crystal & case & theory & nearest-neighbor Ta-Ru distance (shortest) [angstrom] & Bader charge q_B of the Ta impurity [e] & extra boundary-normal displacement of the grains compared with the clean boundary (positive = expansion) [angstrom] \\
\hline
Ta at the Σ7 (0001) twist grain boundary in hcp Ru & substituting for Ru, 0.75 solute atoms per nm² & r²SCAN & 2.60 & 1.38 & 0.02 \\